Simulation summary

[DFT-PBE] ordered TiS0.5TeSe0.5, 2D sheet: work function = 4.8 eV